First-principles data

compound, symmetry, theory, calculated band gap [eV]
HgKr₃, P6₃/mmc, r2SCAN+rVV10, 5.1
BrCl, Cmcm, HSE06, 3.0
KCs₂SbF₆, R3m, r2SCAN+U, 4.6
NiCuF₆, R3̄, r2SCAN+U, 1.6